Compound & Case & Theory & Remark & ZPE correction to the forward barrier (H) [eV] & Zero-point energy correction to the forward activation energy, with deuterium [eV] & ΔE_ZPE,rev (H) [eV] & ΔE_ZPE,rev (D) [eV] & Zero-point energy correction to the reaction energy, with hydrogen [eV] & ΔZPE of reaction for D [eV] \\
\hline
O dangling bond backed by one Hf near the amorphous HfO2/monolayer MoS2 interface & 1.4 Å into the amorphous HfO2 from interface 1, total charge +1, reaction: O-H + H on an anion → bare O + H2 & r2SCAN+rVV10 & one path at one site in one model; the atom ends bonded to another, not bare; more than one step, with one saddle converged; only H's modes are counted; not checked against measurements & -0.278 & -0.197 & -0.061 & -0.043 & -0.217 & -0.154 \\
intact Zr-O bond near the interface of m-ZrO2(001) on amorphous SiO2 & 0.3 Å into the monoclinic ZrO2 from interface 1, total charge 0, reaction: Zr-O + H2 → Zr-H + H-O & r²SCAN & one path at one site in one model; only H's modes are counted; not checked against measurements & 0.049 & 0.035 & -0.132 & -0.094 & 0.182 & 0.129 \\
O vacancy near the SiO2/Si0.5Ge0.5(001) interface, with Si0.5Ge0.5 strained to Si & 0.1 Å into the amorphous SiO2 from interface 1, total charge +1, reaction: among the atoms of Si-H-Si, a step that breaks Si-H and forms Si-Si and O-H & r²SCAN & one path at one site in one model; a more direct path may be much lower; more than one step, with one saddle converged; only H's modes are counted; not checked against measurements & -0.102 & -0.072 & -0.183 & -0.129 & 0.080 & 0.057 \\